Simulation summary

According to r2SCAN, AlZn5Au5 in P-1, no. 2 has a plasma frequency ω_p of 5.83 eV, an rms electron group velocity at E_F of 9.47 ×10⁵ m/s, a ρλ of 14.5 ×10⁻¹⁶ Ω m², a minimum plasma frequency of 4.99 eV, a largest principal plasma frequency of 6.55 eV and a product of bulk resistivity and mean free path (ρ_0λ) along the optimal axis of 12.0 ×10⁻¹⁶ Ω m². At the r2SCAN level, NiCuZn2 in Cmmm shows a reflectivity at 450 nm of 51 %, a reflectivity at 550 nm of 56 %, a reflectivity at 633 nm of 62 % and a reflectivity at 650 nm of 64 %. According to r2SCAN, Ti3Zn3N in Fd-3m has a shear modulus μ of 100 GPa, a Young's modulus of 246 GPa, a Poisson's ratio of 0.23, a density of 6.34 g/cm3, an inverse volume compressibility of 151 GPa and an elastic anisotropy index Aᵁ of 0.01. According to r2SCAN, LuP3O9 (lutetium metaphosphate) in Cc, no. 9 has an elastic constant C11 of 107 GPa, an elastic constant C12 of 22.7 GPa, an elastic constant C13 of 13.3 GPa, an elastic constant C22 of 77.9 GPa, an elastic constant C23 of 25.9 GPa and an elastic constant C33 of 59.9 GPa. At the r2SCAN level, PdScLa in P4/nmm, no. 129 shows an elastic constant C11 of 89.0 GPa, an elastic constant C12 of 47.7 GPa, an elastic constant C13 of 57.8 GPa, an elastic constant C33 of 102 GPa, an elastic constant C44 of 9.7 GPa and an elastic constant C66 of 21.2 GPa. According to r2SCAN, Pu2Cl3F2 in C2/m, no. 12 has a ΔE_f of -3.05 eV atom⁻¹. According to r2SCAN, Na5P3O10 in C2/c has a rate of change of the band gap with pressure of 107 meV/GPa, a theoretical band gap volume deformation potential of -4.49 eV, a theoretical volume deformation potential of the minimum direct band gap of -4.64 eV and an inverse volume compressibility of 42.0 GPa. According to r2SCAN, Ni5Zn in P-62m has a 3d-projected local density of states at the Fermi level per eV per nickel atom of 1.47 and a 3d-projected local density of states at the Fermi level per eV per zinc atom of 0.021. According to r2SCAN, VIrB3 in Cmcm has an average Bader volume of V of 8.4 Å3, an average Bader volume of Ir of 14.1 Å3 and an average Bader volume of B of 7.2 Å3. According to r2SCAN, PdCu4S4 in I-42m, no. 121 has a real part of the dielectric constant at a wavelength of 633 nm of -4.1 and an imaginary dielectric function ε_2(633 nm) of 3.6. According to r2SCAN+U+rVV10, CoI2F2 in Cmmm, no. 65 has a cell volume per atom of 21.7 A^3/atom. At the r2SCAN+rVV10 level, VSnKSe4 in Pm, no. 6 shows an electron effective mass along b of 0.41 m0 and an electron effective mass along [001] of 6.9 m0. At the r2SCAN level, In3Ba in P6_3/mmc, no. 194 shows an Im ε_inter at ħω = 0.5 eV of 62, an Im ε_inter at ħω = 0.75 eV of 44, an Im ε_inter at ħω = 1 eV of 32, an Im ε_inter at ħω = 1.25 eV of 25, an Im ε_inter at ħω = 1.5 eV of 26 and an Im ε_inter at ħω = 2 eV of 13. According to r2SCAN+rVV10, AlPdTe2 in R3m, no. 160 has a n(Pd 4d) per atom summed over filled states of 9.3, an occupied Pd 4d band centre relative to E_F of -3.80 eV, a n(Al 3p) per atom summed over filled states of 1.9, a n(Te 5s) per atom summed over filled states of 1.8, an occupied Te 5s band centre relative to E_F of -11.20 eV and a n(Te 5p) per atom summed over filled states of 4.2. According to r2SCAN, CaMg3Ni in Cmmm has a plasma frequency ω_p of 4.80 eV, an rms electron group velocity at E_F of 5.93 ×10⁵ m/s, a ρλ of 13.4 ×10⁻¹⁶ Ω m², a minimum plasma frequency of 4.38 eV, a largest principal plasma frequency of 5.06 eV and a product of bulk resistivity and mean free path (ρ_0λ) along the optimal axis of 12.4 ×10⁻¹⁶ Ω m². At the r2SCAN level, Pd4YSr2Ge3 in P-4m2, no. 115 shows a shear modulus μ of 29.4 GPa, a Young's modulus of 79.1 GPa, a Poisson's ratio of 0.35, a density of 7.13 g/cm3, an inverse volume compressibility of 85.1 GPa and an elastic anisotropy index Aᵁ of 0.28.